Calculated properties

Bi2S2Te (R-3m, #166), freestanding sheet, 1 layer thick / HISS+SOC / ionization potential 6.46 eV
Ga2Y2ICl7 (P1, #1) / rVV10 / density 3.067 g/cm³ / mean distance to the nearest neighbour 2.719 Å / lattice constant a 7.361 Å / lattice constant b 7.414 Å / lattice constant c 8.129 Å / mean distance from I to its 3 nearest neighbours 3.088 Å
In5NAs3Sb (R3m, #160) / DFT (PBEsol) / elastic constant C33 110.8 GPa / elastic constant C44 20.65 GPa / Poisson's ratio (Hill average) 0.332 / Vickers hardness (empirical estimate) 3.241 GPa / longitudinal speed of sound in a polycrystal 3.827 km/s / transverse speed of sound in a polycrystal 1.918 km/s
Tl2CuAgCl6 (I4/mmm, #139), lead at the thallium position, site fraction 1/8 / DFT (PBEsol) / lattice constant a 6.880 Å / lattice constant c 9.757 Å / mean distance from the doped site to its 12 nearest neighbours 3.303 Å / change in volume per atom 0.158 %
GaAl3P2As2 (R3m), neutral Cu interstitial, 32-atom cell, from the pure elements / optPBE-vdW (remark: doubtful: it includes the strain energy of another functional's geometry) / formation energy 2.26 eV
AlPtFeHf (F-43m, #216), zinc at the aluminum position, site fraction 1/8 / PET-OMat-S (machine-learned potential) / substitution energy 0.67 eV
MnK2Cl4Br2 (I4/mmm, #139) / DFT (PBEsol) / largest spin moment on one atom 2.820 μB
Pd2SiGeSe6 (Cm, #8) / mTASK / hole mass (harmonic mean over directions) 1.095 m_e / median energy of the optical transitions 4.948 eV
RbKC2 (Pnma), (010) surface, 11.4 Å film / DFT-LDA / electron affinity 1.02 eV
Ti5NbO12 (C2/m, #12), neutral titanium vacancy (site 3 of 3), relative to the pure elements, supercell of 36 atoms / MACE-MPA-0 (machine-learned potential) / formation energy 7.96 eV
Co2B (I4/mcm, #140), antimony at the cobalt position, site fraction 1/16 / r2SCAN+rVV10 / density of states within about 0.4 eV of the Fermi level 0.599 states/eV per atom / spin polarisation near the Fermi level -55.12 % / net spin moment of the cell 16.9 μB / largest spin moment on one atom 1.575 μB
Bi2Sn2KRb (P3m1, #156), tellurium at the bismuth position (site 2 of 2), site fraction 1/8 / DFT-LDA (remark: doubtful: it includes the strain energy of another functional's geometry) / substitution energy -0.24 eV
IrMnTiGe (F-43m, #216), (110) slab, 8.4 Å thick film / DFT (PBEsol) / computed band gap 0.00 eV
CoIr4Ru4, slab cut parallel to the (100) plane, approximately 8 Å thick, indexed in the unit cell of the ordered structure / DFT (PBEsol) / lattice constant a 3.751 Å / lattice constant b 7.995 Å / mean distance to the nearest neighbour 2.550 Å / height between the outermost atoms 6.477 Å
InYSe2 (R3m, #160) / vdW-DF3-opt2 / volume 28.2 Å³/atom
Ga3Al3P4As2 (P3m1) / TM / computed widest gap near the Fermi level 1.430 eV / computed gap between filled and empty levels 1.430 eV
Al2GaN2As (P1, #1), neutral nitrogen vacancy (next to 3 Al and 1 Ga), relative to the pure elements, supercell of 24 atoms / PET-OMAD-S (machine-learned potential) / formation energy 3.97 eV
Ca5SrSe6 (C2/m, #12) / PET-OMat-S+D3(BJ) (machine-learned potential) / formation energy -2.09 eV/atom
Ga4Al2Te3S3 (Cm, #8) / HSE06+D3 / density 4.277 g/cm³ / mean distance to the nearest neighbour 2.427 Å / lattice constant a 17.06 Å / lattice constant b 3.843 Å / lattice constant c 10.08 Å / β of the conventional cell 107.5 °
alpha-CaB2H8 (Fddd), neutral B vacancy, 44-atom cell / r2SCAN meta-GGA / mean outward shift of the defect site's first shell of neighbours -0.382 Å / largest shift of a host atom 1.928 Å
RuPdGaAl (F-43m) / DFT (PBEsol) / density of states within about 0.4 eV of the Fermi level 0.355 states/eV per atom
Pb2ClF5 (I4mm, #107) / DFT (PBEsol) / electron effective mass 0.45 m_e
In2GaAl2As5 (Imm2), (010) surface, 6.2 Å film / HISS+SOC / computed smallest direct gap 1.434 eV
hexagonal C40 TiSi2, (0001) slab, 6.5 Å thick film / HSE06 hybrid DFT / work function 3.73 eV [experiment: TiSi2 (Fddd): work function = 4 eV (approximate mid-value of reported values)]
AgPdSr2 (Fm-3m, #225), (110) slab, 13.2 Å thick film / DFT (PBEsol) / work function 2.54 eV
ZrTi2Ni4Si4 (Immm) / r2SCAN meta-GGA / density of states within about 0.4 eV of the Fermi level 0.476 states/eV per atom / energy of mixing from Ti3Ni4Si4 and Zr3Ni4Si4 in the Immm structure -23.05 meV/atom
Ni2GeO4 (I4_1/amd, #141), platinum at the nickel position, site fraction 1/8 / DFT (PBEsol) / computed gap between filled and empty levels 0.000 eV
GaIn3Sb4 (P-4m2, #115), neutral indium vacancy (site 1 of 2), relative to the pure elements, supercell of 32 atoms / HSE06 hybrid DFT (remark: doubtful: it includes the strain energy of another functional's geometry) / formation energy 3.12 eV
NbTaC2 (P31m, #157), neutral antisite niobium on the tantalum sublattice (3-fold site), relative to the pure elements, supercell of 36 atoms / PET-MAD-S 1.6 (machine-learned potential) / formation energy -0.14 eV
SrLa5Au6 (Cmmm) / DFT (PBEsol) / bulk modulus 69 GPa
Zn4HgS2Te3 (R3m, #160) / DFT (PBEsol) / formation energy -0.42 eV/atom
Nb2Sn3Pb (Fdd2) / PET-MAD-S 1.6 (machine-learned potential) / bulk modulus 90 GPa